bare (110)-oriented RuAl surface, ordered monolayer of the carboxylic acid C3H6O2 (R-COOH → RCOO* + ½ H2, R = ethyl) / rev-vdW-DF2 (remark: this kind of calculation missed its lab check; r2SCAN+rVV10's magnetism here may be an artefact) / grafting density σ with minimum energy per molecule (σ = 3.19, 3.99 or 5.32) 5.32 molecules/nm²